[DFT (PBE)] SnPtS2Se2, sheet: calculated direct band gap = 1.177 eV
[DFT (PBEsol)] MnTe in P63/mmc, -1.5% biaxial strain in the (0001) plane (remark: doubtful): mean density of states in a window of roughly ±0.2 eV centred on E_F = 0.407 states/eV per atom
[DFT (PBE)] SnZnTa₂ in Pmmm, +1.6% isotropic strain within the (001) plane: lowest zone-center optical phonon frequency (negative if imaginary) = -59.72 cm^-1
[DFT (PBEsol)] ZnMg₅O₆ in Cmmm, +0.5% isotropic strain within the (001) plane: ε_s = 12.0
[SevenNet-0+D3(BJ) (machine-learned potential)] niobium pentoxide (Nb₂O₅) in P2/m: ΔH_f = -2.52 eV atom⁻¹; vs lab value: formation enthalpy = -454 kcal/mol (high-temperature form, 298 K)
[AM05] BiCu₂SbTe₄ in P2₁/m (remark: doubtful: it includes the strain energy of another functional's geometry): ΔH_f = -0.05 eV atom⁻¹
[MACE-MPA-0 (machine-learned potential)] ordered Cd₀.₇₅Mg₀.₂₅S₀.₅Se₀.₅ in P3m1 (remark: without LO-TO splitting): top zone-centre optical mode = 289 cm^-1
[WC] triiron tetraselenide (Fe₃Se₄) in C2/m, ferromagnetic configuration: magnetic moment = 0.41 μB per atom; vs lab value: Fe3Se4 (ordered NiAs type, C2/m): saturation moment per atom = 0.0986 μB